r2SCAN meta-GGA gives an isolated Au impurity in WC-type BRu a solution energy of Au on the Ru site of 2.66 eV, an E_sol(Au_Ru) at the solubility limit of 2.66 eV and a volume change per Au atom substituting for Ru of 4.2 Å^3.